Computed values

Compound	Case	Functional	Remark	Reacting Ta-N distance at the transition state [Å]	Reacting Ta-Cu distance at the transition state [Å]	Reacting N-Cu distance at the transition state [Å]
bare Cu(111)	reaction Ta(NMe2)5 → Ta(NMe2)4* + NMe2* (Ta(NMe2)5 = pentakis(dimethylamido)tantalum) at a full inhibitor layer of butanethiol (bound by BuSH → C4H9S* + ½ H2; 6.1 per nm²), less one molecule per cell,, 1.48 nm² cell	r2SCAN+rVV10	a surface atom is drawn up, over an unknown barrier; an unconfirmed saddle	2.86	2.52	1.84